First-principles data

With HSE06 on r2SCAN geometries, we obtain for an O atom (bonded to 1 In and 2 Ga; 2.71 Å from the defect) at an O vacancy (charge +2; the missing O was bonded to 1 In and 2 Ga; nearest metals Ga at 2.0 Å, In at 2.4 Å, Ga at 3.0 Å, Ga at 3.1 Å and Ga at 3.2 Å) in amorphous InGaZnO_x (In/Ga/Zn molar ratio 1/2/1) (remark: such values missed their lab check; a learned potential made the glass) a ¹⁷O C_Q of 5.31 MHz.

With DD-PBE0 on HSE06 geometries, we obtain for the Hf_Al–F_O center in alpha-aluminum oxide in R-3c, #167 (charge -1, spin 1/2, about C1 symmetry, nucleus: Al with 5 O at 1.81 to 2.05 Å, 2.68 Å from the atom with the most spin) a quadrupole coupling constant CQ(²⁷Al) of -9.97 MHz and a N↑ − N↓ in the atom's Voronoi cell of 0.123 electrons.

With G0W0@ωB97X-D3(BJ)//ωB97X-D3(BJ), we obtain for gaseous V(OH) (name: hydroxovanadium) (remark: not checked against measurements) an electron binding energy of occupied level 7, numbered downward from the highest with degenerate levels taken together of 29.3 eV.

Calculations on In solute in RuTi in Pm-3m, #221 (chemical potentials bounded by the elemental phases or spontaneous vacancy formation, competing compounds not considered) with PBEsol on r2SCAN geometries (remark: the same calculation in r2SCAN missed its lab check; this route is in doubt) yield a Ru-rich equilibrium activation enthalpy of diffusion via V_Ru, with its most stable site as the zero of energy of 9.06 eV, an equilibrium activation energy Q for diffusion via Ti vacancies in the Ru-rich limit, measured from its lowest-energy site of 4.91 eV, an equilibrium activation energy Q for diffusion via Ru vacancies in the Ti-rich limit, measured from its lowest-energy site of 5.21 eV and a Ti-rich equilibrium activation enthalpy of diffusion via V_Ti, with its most stable site as the zero of energy of 7.10 eV.

Calculations on the reaction Ti(CH3)2Cp2* → Ti(CH2)(CH3)Cp2* + H* on Si-terminated C54-TiSi2(111) precovered with 8.8 Cl per nm² (slab cell with a surface area of 1.82 nm²) with rev-vdW-DF2 (remark: this method missed its lab check on clean surfaces' barriers; the surface itself rearranges; the layer rearranges into a lower form than its reference; the barrier may be far too high, as the path may not begin at the reactant's lowest pose; counts from the reactant's rearranged layer; the top may be too high, as its layer is in a higher form than the reactant's; may include a further rebuilding of the surface; only an estimate, as no saddle converged) yield an activation energy from the adsorbed reactant of 3.02 eV.

With r2SCAN+rVV10 with HSE06 band edges, we obtain for the point defect N_S in galena (lead(II) sulfide) (chemical potentials referenced to the elemental phases) (remark: not checked against measurements) a formation energy for EF in the middle of the band gap of 3.22 eV and a favored charge state for the Fermi level at the gap center of -1 e.

With r²SCAN, we obtain for diffusion of the Si self-interstitial along the coincidence interface of B20 CoSi(001) with bcc Ta(110) (surface cell ratio 6:15, misorientation 1°, Ta strain ε1 = 2.7%, ε2 = -3.2%) (remark: this method missed its lab check; an idealized interface; the host has moments that may be an artifact; not relaxed in its magnetic state; r2SCAN probably overstates its magnetism; the interface was relaxed in a higher electronic state) an activation energy for migration along [100] of 1.71 eV and an activation energy for migration along [010] of 1.71 eV.

With PBEsol (partly with r2SCAN force constants) + T-matrix and Boltzmann transport, we obtain for the point defect W_Ga in monoclinic gallium(III) oxide (on the octahedral Ga site, q = +2, 1 unpaired e⁻, free-carrier scattering neglected, Nd = 1×10²⁰ cm⁻³) (remark: the same calculation in r2SCAN missed its lab check on dopants that give free carriers; the defect's scattering is probably a little low; leaves out scattering by the defect's spin or reorientation) a mean defect scattering rate of 1.5 THz phonons of 5.9 ns⁻¹, a mean defect scattering rate of 2 THz phonons of 54 ns⁻¹, a mean defect scattering rate of 3 THz phonons of 110 ns⁻¹, a mean defect scattering rate of 4 THz phonons of 82 ns⁻¹ and a mean defect scattering rate of 6 THz phonons of 81 ns⁻¹.